Computed values

Formula	Case	Method	Remark	Length of the new Cl-Al bond in the product [Å]
surface-fluorinated α-Al₂O₃(0001), 15.3 F nm⁻²	ligand transfer F* + SiFCl3 → Cl* + SiF2Cl2, which hands Cl to a top Al atom (originally bonded to 3 O and 3 F), 1.37 nm² cell	r2SCAN+rVV10	a surface atom is also pulled from its site; the product has a lower form	2.06